formula, symmetry, system, functional, remark, result
cubic CoSi2, Fm-3m, "decohesion at a (111) layer of antimony atoms substituting for silicon, fluorite-type structure, 2.05 Sb per nm² or 1 per 4 primitive cells of the plane, neutral cell, cut between atomic planes 1.53 Å apart, with Si outermost on both sides", r²SCAN, -, "ideal work of separation (rigid, fully separated) 2.928 J/m²"
m-HfO2, -, "substitutional tungsten on the hafnium site neighboring substitutional aluminum on the hafnium site, charge -2, spin 3/2, about C1 symmetry, nucleus: W with 6 O at 2.02 to 2.23 Å, part of the defect and with the most spin", HSE06, "transition-metal guests' couplings missed their lab check; much of the isotropic part may be the PAW potential's error; the PAW potential made test molecules' isotropic parts too large; the orbital term is left out, and may be large; the isotropic part lacks core polarization; in a test radical the isotropic part was over 25% off the all-electron value", ¹⁸³W A-tensor principal component with the smallest absolute value -164 MHz; ¹⁸³W hyperfine tensor principal value of intermediate magnitude -168 MHz; tungsten-183 hyperfine interaction tensor eigenvalue of greatest magnitude -170 MHz
As vacancy near the interface of Al0.25Ga0.75As strained in-plane to the GaAs(001) lattice, -, "0.7 Å into the GaAs from interface 1, at a site bonded to 4 Ga", HSE06, one site in one model; a metastable level; this method missed its lab check, defect transition level (+1/0) above E_V of Al0.25Ga0.75As 0.89 eV; E_CBM(Al0.25Ga0.75As) − ε(+1/0) 0.69 eV; defect transition level (0/-1) above E_V of GaAs 0.59 eV; E_CBM(GaAs) − ε(0/-1) 0.66 eV; defect transition level (0/-1) above E_V of Al0.25Ga0.75As 0.73 eV; E_CBM(Al0.25Ga0.75As) − ε(0/-1) 0.84 eV
GaSb (F-43m) with Pb replacing 3.12% of the Ga atoms (5.5×10²⁰ cm⁻³), -, "periodic array of neutral dopants, at the undoped r2SCAN+rVV10 lattice, no spin-orbit coupling", TASK on r2SCAN geometries, not checked against measurements; its carriers are neither clearly free nor bound, "dopant-induced VB edge shift (host-core reference) 0.000 eV; band-unfolding weight of the VBM state 99 %; projection of the VBM state onto Pb 1.0 %; VB edge exchange splitting (minority spin minus majority spin) 0.009 eV; CBM shift upon doping, with host-core alignment -0.071 eV; unfolded weight at the conduction band edge E_c 98 %"
AlAs, -, "antisite aluminum on the arsenic sublattice, net spin 0 μB at charge +4 and 1 μB at charge +3", HSE06, one charge is never the lowest (negative U), E(4+/3+) - E_VBM 0.19 eV; E_CBM - E(4+/3+) 1.90 eV
Ge(001)-(2×1) with all other surface sites capped by H, -, "reaction GeH3SiH3(g) → GeH2SiH3* + H* (dissociative adsorption) at the two atoms of one dimer (bare Ge and bare Ge), 2.56 nm² cell", transition-state theory on HSE06-D3(BJ)//r2SCAN+rVV10 with a ωB97M-V cluster correction, r2SCAN+rVV10 missed its lab check on barriers, "decadic logarithm of the rate per available site in 1/s, from the gas phase over the barrier, at 1 Torr and 300 °C 0.1; decadic logarithm of the rate per available site in 1/s, from the gas phase over the barrier, at 1 Torr and 400 °C 0.3; decadic logarithm of the rate per available site in 1/s, from the gas phase over the barrier, at 1 Torr and 500 °C 0.5; log10 of the rate constant in s⁻¹ from the adsorbed state at 300 °C 6.0; log10 of the rate constant in s⁻¹ from the adsorbed state at 400 °C 6.9; log10 of the rate constant in s⁻¹ from the adsorbed state at 500 °C 7.6"
hexagonal NTa, P-62m, "rhenium diffusion via vacancies, on Ta's site, paired with a vacancy of Ta", PBEsol on r2SCAN geometries, not checked against measurements; activation energies built on it missed their lab check, "migration energy along [001] 3.95 eV; upper bound on the migration barrier within the (001) plane 5.47 eV; upper bound on the 3D migration barrier 5.80 eV; highest transition-state energy among the impurity hops, referenced to the ground-state impurity–vacancy complex 3.05 eV"
monoclinic Ga2O3, -, "gallium vacancy defect neighboring substitutional sulfur on the oxygen site, on the Ga site with 4 O neighbours at a mean 1.84 Å and the O site with 3 Ga neighbours at a mean 1.87 Å, net spin 0 μB at charge +1 and 1 μB at charge 0", DD-r2SCAN + one-dimensional multiphonon theory with HSE06 coupling, "one charge is never the lowest (negative U); the same atoms are lower as another defect; a lower electronic state was found; it has rearranged away from the named sites; the host also self-traps holes; such values missed their lab check badly, and real capture can be far faster", "hole-capture cross section of the 0 charge state at 300 K, direct multiphonon process 2.4e-21 cm²"
α-Al2O3, R-3c, "Au on Al's site, charge +1, spin 1/2, about C1 symmetry, nucleus: O with 3 Al at 1.90 to 2.08 Å and 1 Au at 2.01 Å, 2.01 Å from the atom with the most spin", PBEsol on HSE06 geometries, -, isotropic hyperfine parameter a for ¹⁷O -13.6 MHz; uniaxial hyperfine constant b of the oxygen-17 nucleus (A∥ = a + 2b) -5.83 MHz; oxygen-17 quadrupole coupling constant (QCC) -6.40 MHz; spin density integrated over the atom's Voronoi cell 0.031 electrons
"Ir(111), with a quarter layer of O in fcc hollows (2×2)", -, "C atom (bonded to 3 H and C) of intact adsorbed HNEtMe, coverage 0.98 per nm²", r2SCAN ΔSCF on r2SCAN+rVV10 geometries, not checked against measurements, "initial-state part of the C 1s shift (relative to C bonded to 3 H and C in gaseous HNEtMe, after adding the adsorbate-free surface's work function) 1.69 eV"
reaction MoO2(acac)2* → MoO2(acac)* + acac* on Mo(110) precovered with 9.1 O per nm², -, "1.75 nm² cell, acac: acetylacetonate", rev-vdW-DF2, "this method missed its lab check on clean surfaces' barriers; the barrier may be too high, as the path starts above the reactants' lowest state; DFT didn't follow the whole path", reaction barrier measured from the adsorbed reactant 1.17 eV; transition-state energy referenced to the vapor-phase reactant -3.94 eV; ΔE_TS relative to the clean surface (gas-phase reference for both) 2.02 eV
Pd diffusion along the Σ5 (210)[001] symmetric tilt grain boundary in fcc Rh, -, -, r²SCAN, this method missed its lab check, energy of Pd in the substitutional position above its ground-state configuration there 0.00 eV; E(Pd_Rh + V_Rh pair) − E(most stable Pd state there) 1.20 eV; excess energy of interstitial or interstitialcy Pd over the most favorable Pd state there 1.15 eV